Computed values

According to PET-MAD-S 1.6 (machine-learned potential), WC-type NbN (+2% biaxial strain in the (0001) plane) has an energy relative to the unstrained cell of 16.16 meV/atom and a mean in-plane stress, positive in tension of 11.86 GPa. According to PET-OMAD-S (machine-learned potential), CdHgCs₄Te₂ (R3̄m) (-2% biaxial strain in the (0001) plane) has an energy relative to the unstrained cell of 3.783 meV/atom and a mean in-plane stress, positive in tension of -0.749 GPa. At the DFT (LDA) level, Sn₄S₇Se (P3m1) (-1.2% biaxial strain in the (0001) plane) (remark: doubtful: it includes the strain energy of another functional's geometry) shows an energy relative to the unstrained cell of -2.592 meV/atom. According to SCAN, CrCs₂Cl₄ (I4/mmm) (+2% biaxial strain in the (001) plane) (remark: doubtful: it includes the strain energy of another functional's geometry) has an energy relative to the unstrained cell of -3.439 meV/atom. At the PET-OMat-S (machine-learned potential) level, PbZnAg₄Li₂ (R3̄m) (-3.6% biaxial strain in the (0001) plane) shows an energy relative to the unstrained cell of 15.58 meV/atom and a mean in-plane stress, positive in tension of -3.861 GPa. According to DFT-PBE, NbTaP₂ (Imm2) (+2.25% uniaxial strain along [010]) has an energy relative to the unstrained cell of 5.885 meV/atom and a uniaxial stress, positive in tension of 5.248 GPa. According to Buckingham (force field), TiO₂ (P3₁21) (-1.5% uniaxial strain along [0001]) has an energy relative to the unstrained cell of 0.324 meV/atom and a uniaxial stress, positive in tension of -0.320 GPa. According to MACE-MPA-0 (machine-learned potential), CuBa₂TeO₆ (I4/mmm) (+3% biaxial strain in the (110) plane, other dimensions held) (remark: doubtful: it relaxed to a cell whose proportions differ from the given one's by over 8%) has an energy relative to the unstrained cell of 13.46 meV/atom and a mean in-plane stress, positive in tension of 4.517 GPa. According to MACE-MPA-0 (machine-learned potential), GaInN₂ (Pmn2₁) (+2% uniaxial strain along [010]) has an energy relative to the unstrained cell of 3.295 meV/atom and a uniaxial stress, positive in tension of 3.897 GPa. According to MACE-MPA-0 (machine-learned potential), YLaO₃ (P3m1) (-2% uniaxial strain along [0001]) has an energy relative to the unstrained cell of 1.835 meV/atom and a uniaxial stress, positive in tension of -1.909 GPa. At the GFN1-xTB (tight binding) level, Ge₇Si (Amm2) (+6.75% shear strain between [001] and [100]) shows an energy relative to the unstrained cell of 13.70 meV/atom and a shear stress of 2.652 GPa. At the Tersoff (force field) level, GeSi₁₃ (R3m) (-2% biaxial strain in the (0001) plane) shows an energy relative to the unstrained cell of 10.95 meV/atom and a mean in-plane stress, positive in tension of -4.433 GPa. At the MACE-MPA-0 (machine-learned potential) level, AuFeV₆ (Pm3̄) (+1.2% shear strain between [110] and [001]) shows an energy relative to the unstrained cell of 0.342 meV/atom and a shear stress of 0.680 GPa. According to DFT-r2SCAN, Ge₄Si₃C (Cm) (-3.6% biaxial strain in the (001) plane, other dimensions held) (remark: doubtful) has an energy relative to the unstrained cell of 37.94 meV/atom. According to PBEsol0, SnF₂ (P4₁2₁2) (-1% biaxial strain in the (110) plane) (remark: doubtful: it includes the strain energy of another functional's geometry) has an energy relative to the unstrained cell of -2.356 meV/atom. According to PET-OMat-S (machine-learned potential), HfZr3Nb2N6 (P3m1) (-1% biaxial strain in the (0001) plane) has an energy relative to the unstrained cell of 2.630 meV/atom and a mean in-plane stress, positive in tension of -3.662 GPa. At the PBE+D3(BJ) level, AlAuSe₂ (Pmn2₁) (-2.4% uniaxial strain along [100]) shows an energy relative to the unstrained cell of 3.172 meV/atom and a uniaxial stress, positive in tension of -1.808 GPa. At the PET-MAD-S 1.6 (machine-learned potential) level, SnTiBa₂O₆ (P4mm) (-0.5% biaxial strain in the (001) plane) shows an energy relative to the unstrained cell of 0.675 meV/atom and a mean in-plane stress, positive in tension of -1.615 GPa. At the DFT-r2SCAN level, a sheet of NbWTe4 (+2% biaxial strain in its plane) shows an energy relative to the unstrained cell of 7.380 meV/atom and a mean in-plane stress, positive in tension of 1.614 N/m. According to PET-MAD-S 1.6 (machine-learned potential), MnNi2Ge2 (Cmcm) (-1% biaxial strain in the (100) plane) (remark: doubtful) has an energy relative to the unstrained cell of 1.265 meV/atom and a mean in-plane stress, positive in tension of -1.316 GPa. At the DFT-PBE level, tetragonal BaTiO3 (P4mm) (+1.5% biaxial strain in the (001) plane) shows an energy relative to the unstrained cell of 4.168 meV/atom and a mean in-plane stress, positive in tension of 3.380 GPa. According to PET-OMat-S+D3(BJ) (machine-learned potential), TaLiO₃ (R3̄c) (+4.5% biaxial strain in the (0001) plane, other dimensions held) has an energy relative to the unstrained cell of 41.56 meV/atom and a mean in-plane stress, positive in tension of 12.24 GPa. At the PET-OMAD-S (machine-learned potential) level, Ti₄CN₃ (R3̄m) (+0.75% biaxial strain in the (0001) plane) shows an energy relative to the unstrained cell of 1.675 meV/atom and a mean in-plane stress, positive in tension of 3.765 GPa. According to PET-MAD-S 1.6 (machine-learned potential), InSc₂YN₄ (I4/mmm) (-1.5% uniaxial strain along [110]) has an energy relative to the unstrained cell of 2.687 meV/atom and a uniaxial stress, positive in tension of -4.657 GPa.